Calculated properties

TiSi2 (Fddd), I migration by the interstitial mechanism, at rest I takes a site of Si and pushes that atom out, with a the shortest axis and c the longest, in the fastest direction, along [001], under 1 bar each of HI and H2, as if the solution stayed dilute and no compound formed; r2SCAN+rVV10 + harmonic transition-state theory on rescaled r2SCAN geometries and vibrations (remark: not checked against measurements; the small cell strains the interstitial, raising its energy; the small cell strains the saddle, raising its energy; one saddle of the network is mostly a move of host atoms, with an assumed prefactor; one hop wasn't confirmed by a DFT saddle, so a barrier may be higher); log10 permeability in atoms/(m·s) at 100 °C -87.8; log10 permeability in atoms/(m·s) at 400 °C -41.1; log10 permeability in atoms/(m·s) at 800 °C -19.4
cobalt (Fm-3m, no. 225), bromine diffusing interstitially, ferromagnetic, on the way Br takes a site of Co and pushes that atom out, under 1 bar of Br2, as if the solution stayed dilute and no compound formed; r2SCAN + harmonic transition-state theory on rescaled RPBE geometries and vibrations (remark: not checked against measurements; the small cell strains the interstitial, raising its energy; the small cell strains the saddle, raising its energy; one saddle of the network is mostly a move of host atoms, with an assumed prefactor; this functional tends to overestimate metals' moments); log10 permeability in atoms/(m·s) at 100 °C -87.0; log10 permeability in atoms/(m·s) at 400 °C -40.4; log10 permeability in atoms/(m·s) at 800 °C -18.7
cobalt monosilicide (P2_13, no. 198), iodine diffusing interstitially, resting configuration: I substitutes for Si and expels it, in I2 gas at 1 bar, ideal dilute solution without compound formation; r2SCAN+rVV10 + harmonic transition-state theory on rescaled r2SCAN geometries and vibrations (remark: not checked against measurements; the small cell strains the interstitial, raising its energy; the small cell strains the saddle, raising its energy; one saddle of the network is mostly a move of host atoms, with an assumed prefactor); log10 permeability in atoms/(m·s) at 100 °C -185.1; log10 permeability in atoms/(m·s) at 400 °C -95.5; log10 permeability in atoms/(m·s) at 800 °C -53.8
trinickel silicide (Pm-3m, no. 221), bromine diffusing interstitially, resting configuration: Br substitutes for Si and expels it, in Br2 gas at 1 bar, ideal dilute solution without compound formation; PBEsol + harmonic transition-state theory on rescaled r2SCAN geometries and vibrations (remark: not checked against measurements; the small cell strains the interstitial, raising its energy; the small cell strains the saddle, raising its energy; one saddle of the network is mostly a move of host atoms, with an assumed prefactor; reaching this path from the most stable site may cost more); log10 permeability in atoms/(m·s) at 100 °C -90.4; log10 permeability in atoms/(m·s) at 400 °C -42.3; log10 permeability in atoms/(m·s) at 800 °C -20.0
zirconium disilicide (Cmcm, no. 63), sulfur diffusing interstitially, S on the Si site with that atom kicked out in the ground state, along the fastest diffusion direction, [100], at 1 bar S2, assuming a dilute solution and no compound formation; PBEsol + harmonic transition-state theory on rescaled r2SCAN geometries and vibrations (remark: not checked against measurements; one saddle of the network is mostly a move of host atoms, with an assumed prefactor); log10 permeability in atoms/(m·s) at 100 °C -28.3; log10 permeability in atoms/(m·s) at 400 °C -7.9; log10 permeability in atoms/(m·s) at 800 °C 1.6
iridium monosilicide (Pnma, no. 62), argon diffusing interstitially, along [010] (fastest), Ar displacing Si from its site, under 1 bar of argon, dilute solution, no compound assumed; RPBE + harmonic transition-state theory on rescaled r2SCAN geometries and vibrations (remark: not checked against measurements; the small cell strains the interstitial, raising its energy; the small cell strains the saddle, raising its energy; one saddle of the network is mostly a move of host atoms, with an assumed prefactor; a lower path may have been missed); log10 permeability in atoms/(m·s) at 100 °C -123.6; log10 permeability in atoms/(m·s) at 400 °C -62.0; log10 permeability in atoms/(m·s) at 800 °C -33.4
zirconium diboride (P6/mmm, no. 191), fluorine diffusing interstitially, highest-D direction, (001) in-plane, exposed to HF and H2 each at 1 bar, Henrian behavior and no compound precipitation assumed; RPBE + harmonic transition-state theory on rescaled r2SCAN geometries and vibrations (remark: not checked against measurements); log10 permeability in atoms/(m·s) at 100 °C -78.1; log10 permeability in atoms/(m·s) at 400 °C -35.6; log10 permeability in atoms/(m·s) at 800 °C -15.8
TaN (P-6m2), Cl migration by the interstitial mechanism, at rest Cl takes a site of N and pushes that atom out, in the fastest direction, along [001], under 1 bar of Cl2, as if the solution stayed dilute and no compound formed; r2SCAN + harmonic transition-state theory (remark: not checked against measurements; the small cell strains the interstitial, raising its energy; the small cell strains the saddle, raising its energy; a lower path may have been missed; reaching this path from the most stable site may cost more); log10 permeability in atoms/(m·s) at 100 °C -162.5; log10 permeability in atoms/(m·s) at 400 °C -82.3; log10 permeability in atoms/(m·s) at 800 °C -45.1
cobalt disilicide (Fm-3m, no. 225), phosphorus diffusing interstitially, resting configuration: P substitutes for Co and expels it, in P2 gas at 1 bar, ideal dilute solution without compound formation; r2SCAN + harmonic transition-state theory (remark: not checked against measurements; reaching this path from the most stable site may cost more); log10 permeability in atoms/(m·s) at 100 °C -23.5; log10 permeability in atoms/(m·s) at 400 °C -5.0; log10 permeability in atoms/(m·s) at 800 °C 3.6
NiSi (Pnma), O migration by the interstitial mechanism, in the fastest direction, along [010], under 1 bar of O2, as if the solution stayed dilute and no compound formed; RPBE + harmonic transition-state theory on rescaled r2SCAN geometries and vibrations (remark: not checked against measurements); log10 permeability in atoms/(m·s) at 100 °C 6.6; log10 permeability in atoms/(m·s) at 400 °C 11.5; log10 permeability in atoms/(m·s) at 800 °C 13.7
Ta (Im-3m), P migration by the interstitial mechanism, under 1 bar of P2, as if the solution stayed dilute and no compound formed; r2SCAN+rVV10 + harmonic transition-state theory on rescaled r2SCAN geometries and vibrations (remark: not checked against measurements; beyond the dilute limit, so only a formal value); log10 permeability in atoms/(m·s) at 100 °C 17.6; log10 permeability in atoms/(m·s) at 400 °C 17.8; log10 permeability in atoms/(m·s) at 800 °C 18.0
dimolybdenum carbide (Pbcn, no. 60), boron diffusing interstitially, fastest direction: [001], at 1 bar B2H6 and 1 bar H2, dilute limit, compound formation neglected; r2SCAN+rVV10 + harmonic transition-state theory on rescaled r2SCAN geometries and vibrations (remark: not checked against measurements; one saddle of the network is mostly a move of host atoms, with an assumed prefactor; beyond the dilute limit, so only a formal value); log10 permeability in atoms/(m·s) at 400 °C 7.0; log10 permeability in atoms/(m·s) at 800 °C 14.8
nickel (Fm-3m, no. 225), phosphorus diffusing interstitially, FM order, P2 atmosphere at 1 bar, ideal dilute solution model, compound phases excluded; PBEsol + harmonic transition-state theory on rescaled RPBE geometries and vibrations (remark: not checked against measurements); log10 permeability in atoms/(m·s) at 100 °C 2.1; log10 permeability in atoms/(m·s) at 400 °C 9.4; log10 permeability in atoms/(m·s) at 800 °C 12.8
Ni2Al3 (P-3m1, no. 164), sulfur diffusing interstitially, resting configuration: S substituting for Ni, displaced Ni atom pushed off its site, maximum-diffusivity direction within the (001) plane, P_S2 = 1 bar, dilute solution assumed, no compound formed; r2SCAN + harmonic transition-state theory (remark: not checked against measurements; the lowest interstitial has a host atom off its site, which may take a high barrier to reach; in the undisturbed crystal it would dissolve less, bind to vacancies more strongly and perhaps move faster; one saddle of the network is mostly a move of host atoms, with an assumed prefactor; reaching this path from the most stable site may cost more); log10 permeability in atoms/(m·s) at 100 °C -3.3; log10 permeability in atoms/(m·s) at 400 °C 6.1; log10 permeability in atoms/(m·s) at 800 °C 10.4
cobalt aluminide (Pm-3m, no. 221), bromine diffusing interstitially, exposed to Br2 at 1 bar, extrapolated from infinite dilution, ignoring compound formation; RPBE + harmonic transition-state theory on rescaled r2SCAN geometries and vibrations (remark: not checked against measurements; run without spin, though r2SCAN would give the crystal moments; the small cell strains the interstitial, raising its energy; the small cell strains the saddle, raising its energy); log10 permeability in atoms/(m·s) at 100 °C -116.9; log10 permeability in atoms/(m·s) at 400 °C -57.1; log10 permeability in atoms/(m·s) at 800 °C -29.3
aluminum (Fm-3m, no. 225), sulfur diffusing interstitially, exposed to S2 at 1 bar, extrapolated from infinite dilution, ignoring compound formation; RPBE + harmonic transition-state theory on rescaled r2SCAN geometries and vibrations (remark: not checked against measurements; the barrier differs much at the rougher settings that chose the path); log10 permeability in atoms/(m·s) at 100 °C -7.1; log10 permeability in atoms/(m·s) at 400 °C 4.0; log10 permeability in atoms/(m·s) at 800 °C 9.2